{"compound": "monoclinic NiC2O4 (nickel oxalate)", "space_group": "P2_1/c, No. 14", "method": "HSE06", "calculated band gap [eV]": 4.9}
{"compound": "SnGeO4", "space_group": "P21/c", "method": "r2SCAN", "magnetic moment per atom [Bohr magnetons per atom]": 0.0}